Cs₂AuHgCl [P4/nmm] | r²SCAN+rVV10 | cell volume per atom 37.2 Å3/atom
BaPt₂Ga₅ [Immm] | r2SCAN meta-GGA | rigidity modulus 41.6 GPa | modulus of elasticity in tension 105 GPa | Poisson's ratio σ 0.26 | density 9.13 g/cc | B 71.0 GPa | A^U 0.19
Sr₂Zn₇Si [P4̄m2] | r2SCAN meta-GGA | Im ε_inter at ħω = 0.5 eV 87 | Im ε_inter at ħω = 0.75 eV 47 | Im ε_inter at ħω = 1 eV 26 | Im ε_inter at ħω = 1.25 eV 19 | Im ε_inter at ħω = 1.5 eV 14 | Im ε_inter at ħω = 2 eV 20
CeNi₄PdH₇ [F4̄3m] | r2SCAN meta-GGA | reflectance at 450 nm 38 % | reflectance at 550 nm 50 % | reflectance at 633 nm 56 % | reflectance at 650 nm 57 %
ScAlB₄ [Pbam] | r2SCAN meta-GGA | V_zz at the Sc nucleus -1.11 ×10²¹ V/m² | η of the EFG at Sc 0.29 | magnitude of C_Q(Sc) 5.91 MHz | highest nuclear quadrupole resonance frequency of scandium 1.26 MHz | V_zz at the Al nucleus 0.35 ×10²¹ V/m² | η of the EFG at Al 0.36
C18H8B2N4O4 [P-1] | r²SCAN+rVV10 | rigidity modulus 5.3 GPa | modulus of elasticity in tension 14.0 GPa | Poisson's ratio σ 0.32 | density 1.55 g/cc | B 11.7 GPa | A^U 5.2
Sr₃Ca [I4/mmm] | r2SCAN meta-GGA | net magnetization 0.040 T | spin polarisation at the Fermi level -20 %
Cu3Zn(OH)6Cl2 [P-3m1] | HSE06 hybrid DFT | max abs(m) in Cu atomic spheres 0.76 μ_B